First-principles data

1. Al at the bcc Mo Σ5 (310)[001] symmetric tilt GB, substitutional at a Mo site 1.2 Å from the GB plane, one solute per 0.78 nm²: r²SCAN (remark: this method missed its lab check) segregation energy from a substitutional site in bulk Mo (negative if bound) -0.14 eV